Simulation summary

When FeYbLiF6 (No. 2) is calculated with r2SCAN+U, the maximum sphere-projected spin moment is 3.64 Bohr magnetons and the energy difference E_non-AM − EAM between the most stable non-altermagnetic and altermagnetic orders is -5.5 meV per magnetic atom.
When C10H18O4Sn2 (No. 2) is calculated with r2SCAN+rVV10, the electron band mass is 37.00 mₑ.
When Ca3Ta2O8 (C2/c) is calculated with r2SCAN, the n(Ta 5d) per atom summed over filled states is 2.3, the occupied Ta 5d band center relative to the valence band maximum is -3.38 eV, the n(O 2p) per atom summed over filled states is 5.1 and the occupied O 2p band center relative to the valence band maximum is -1.94 eV.
We ran r2SCAN on Cs2N2O5 (No. 46) and found that its bandgap (r2SCAN, SOC not included) is 2.84 eV.